LDA gives Se substituting for S in Sc2BiS [R-3m] (1 in 7) (remark: doubtful: it includes the strain energy of another functional's geometry) a substitution energy of 0.75 eV. PBEsol gives In replacing Sn in Mg4Au2Sn [R-3m, #166] (1 out of 4) a substitution energy of 0.06 eV. r²SCAN predicts that Ta replacing Ti in Ti2Rh6B [Fm-3m, #225] (1 out of 8) has a substitution energy of 0.33 eV. r2SCAN+rVV10 predicts that Si substituting for Cr (6-fold site) in C14 TiCr2 [P63/mmc] (1 in 24) has a substitution energy of -1.93 eV.